Calculated properties

Formula & Symmetry & Case & Functional & Remark & Result \\
\hline
bare NiSi(010), in the setting Pnma, whose b is the shortest axis & - & O atom (bonded to 2 O) of intact adsorbed O3, coverage 0.89 per nm² & r2SCAN+rVV10 & the thin slab distorts; the surface is metastable, as it has a lower form; at best metastable, as a reacted form is lower & smallest bond length d(O–O) 1.45 Å; maximum bond distance r$_{max}$(O–O) 1.47 Å; Δz above the uppermost heavy atom of the adsorbate-free surface 1.8 Å \\
CaBe2Ge2-type Pt$_2$SrAs$_2$ & - & r2SCAN structure & LAK + Boltzmann transport with a constant relaxation time & the same calculation in r2SCAN missed its lab check on Hall coefficients for a constant mean free path; so anisotropic that a polycrystal's value can lie far from the mean & 295 K ordinary Hall coeff. (low field, B along a, − for electrons, + for holes) 6.64 ×10⁻¹⁰ m³/C; ordinary Hall coefficient R$_0$ in the low-field limit (T = 295 K, H ∥ c, negative for electrons) -2.43 ×10⁻¹⁰ m³/C; direction-averaged ordinary low-field Hall coefficient R$_H$ at 295 K (negative for electrons) 3.62 ×10⁻¹⁰ m³/C \\
the aqueous conversion of [Pb(C2H6O7P2)(H2O)3] (roughly square pyramidal, singlet, ligand bound by 2 phosphoryl O, protonated at alcohol O and phosphoryl O ×2) to [Pb(C2H6O7P2)(H2O)] (trigonal pyramidal, singlet, ligand bound by 2 phosphoryl O, protonated at alcohol O and phosphoryl O ×2) & - & balanced by liquid water; ligand, in any protonation state: 1-hydroxyethane-1,1-diphosphonate & r2SCAN-D4/SMD//B3LYP-D4 with no outer waters & not checked against measurements & standard Gibbs energy difference (products − reactants) at 25 °C -3.2 kJ mol⁻¹ \\
substitutional Al on the Ru site in amorphous Ru$_{50}$Ti$_{50}$ & - & mean over sites & r²SCAN & this method missed its lab check; a learned potential made the glass; sites were chosen for an easy hop of the host's atom & excess activation energy of vacancy-mediated hopping over Ru's own (hop barrier difference less vacancy binding) -0.06 eV \\
gas-phase dissociative electron attachment e⁻ + Si(NMe2)(OMe) → Si(NMe2)⁻ + OCH3 & - & - & B2GP-PLYP-D3(BJ)//ωB97X-D3(BJ) & not checked against measurements; a ground state's spin is unsure & thermochemical onset at 0 K 4.49 eV \\
vanadium disilicide (VSi$_2$) & P6$_2$22 & vanadium atoms randomly occupying silicon lattice sites, 3.2 per 100 lattice sites, or 5% of the Si sites & PBEsol & - & N(E$_F$) 0.59 states/(eV atom) \\
the gas-phase addition MoO2Br2 + SiH4 → MoO(SiH3)(OH)Br2 & - & - & ωB97X-D3(BJ) & - & reaction entropy change ΔS at 298 K and a pressure of 1 bar -134.8 J/(mol K); ΣZPE(products) − ΣZPE(reactants) 13.8 kJ mol⁻¹ \\
clean RuAl(110) surface & - & surface Ru atom (bonded to H, 6 Al and 4 Ru; level with the adsorbate-free surface's top heavy atom; one of 4 alike) beside reacted Si2H6 (split into 2 × SiH (on Ru) and 4 × H (on Ru)), coverage 1.00 per nm² & r2SCAN+rVV10 & other products may be lower & d(Ru–H) 1.88 Å; minimum bond distance r$_{min}$(Ru–Al) 2.55 Å; distance from Ru to its farthest bonded Al neighbor 2.60 Å; smallest bond length d(Ru–Ru) 2.95 Å; maximum bond distance r$_{max}$(Ru–Ru) 3.01 Å \\